Calculated properties

compound & case & method & remark & leading-edge position of the O K-edge XAS at σ_abs = 0.25 Mb [eV] & center of gravity of the O K-edge absorption from 528 to 548 eV [eV] & O K-edge XAS peak position (1st of 3 peaks) [eV] & energy of the 2nd of 3 peaks in the O K-edge XANES [eV] & energy position of peak 3 of 3 in the O K-edge absorption spectrum [eV] \\
\hline
InGaZnO4 in a low-density amorphous state at 5.24 g/cm³ & O atom (neighbours In at 2.06 Å (which has 5 O), In at 2.06 Å (6 O), In at 2.14 Å (5 O), In at 2.64 Å (6 O)), no defects, quench #3, broadening = 1 eV, energy calibrated to expt. ZnO peak & r2SCAN with a full core hole & such values missed their lab check; a learned potential made the glass & 531.53 & 538.36 & 532.9 & 539.2 & 544.5 \\